Simulation summary

r2SCAN+rVV10 gives Sr3SnBi3 intermetallic [#62] a volume of 36.8 Å³ per atom. r2SCAN meta-GGA gives SnSbF5 [#9] a volume of 17.0 Å³ per atom. r2SCAN meta-GGA predicts that bismuth iridium sulfide (BiIrS2) [#166] has a volume of 22.2 Å³ per atom. r2SCAN meta-GGA gives magnesium rhodium platinum silicide (Mg4RhPtSi2) [#187] a volume of 16.8 Å³ per atom. r2SCAN meta-GGA gives MoCuP2 [P63/mmc] a volume of 14.4 Å³ per atom. r2SCAN meta-GGA gives RuCuGa2 [Cmme] a volume of 13.4 Å³ per atom. r2SCAN+rVV10 gives sodium strontium iodide (Na6SrI8) [#225] a volume of 35.3 Å³ per atom. r2SCAN meta-GGA gives SrBi3Ru4O14 [C2] a volume of 12.7 Å³ per atom. r2SCAN meta-GGA gives La3Zn2Al7 intermetallic [#166] a volume of 20.6 Å³ per atom. r2SCAN meta-GGA predicts that cobalt nickel germanide (CoNiGe2) [#26] has a volume of 13.1 Å³ per atom. r2SCAN+rVV10 predicts that rubidium thallium mercury telluride (RbTlHgTe2) [#13] has a volume of 38.0 Å³ per atom. r2SCAN meta-GGA predicts that Ni2Au8Zn [C2/m] has a volume of 15.9 Å³ per atom. r2SCAN meta-GGA gives barium gallium germanide (BaGa3Ge) [#107] a volume of 22.7 Å³ per atom. r2SCAN meta-GGA predicts that AgBi2Se3F [#11] has a volume of 24.7 Å³ per atom. r2SCAN+rVV10 gives iron tantalum selenide (FeTa4Se4) [#55] a volume of 22.2 Å³ per atom. r2SCAN meta-GGA predicts that neodymium magnesium platinum oxide (Nd2MgPtO6) [#14] has a volume of 12.2 Å³ per atom.